Computed values

the gas-phase dissociative electron attachment e⁻ + SiMe2F(NHSiMe3) → SiMe2(NHSiMe3)⁻ + F | ωB97M-V//ωB97X-D3(BJ) (remark: not checked against measurements) | thermochemical threshold at 0 K 5.92 eV
the gas-phase dissociative ionization e⁻ + IrO(OH) → Ir(OH)⁺ + O + 2 e⁻ | r2SCAN-D4//ωB97X-D3(BJ) (remark: not checked against measurements) | thermochemical threshold at 0 K 14.82 eV